When gaseous O2CH⁺ (singlet, rearranged, cation of: the neutral radical of the formato ligand) is calculated with ωB97X-D3(BJ), the minimum C-O distance is 1.121 Å and the interatomic distance d(C-H) is 1.913 Å. We ran ωB97X-D3(BJ) on gaseous C2F5CH2OH⁻ (doublet, in loosely held pieces, anion of: 2,2,3,3,3-pentafluoro-1-propanol) and found that its minimum C-O distance is 1.379 Å, its minimum O-H distance is 1.179 Å, its minimum C-H distance is 1.107 Å, its shortest C-C distance is 1.497 Å and its minimum C-F distance is 1.339 Å.